hexagonal Se4Ti3 (P6_3/m), aluminum-on-titanium substitution (Al_Ti), on 1 of 12 sublattice sites; HSE (remark: doubtful: it includes the strain energy of another functional's geometry); energy of substitution: 1.9 eV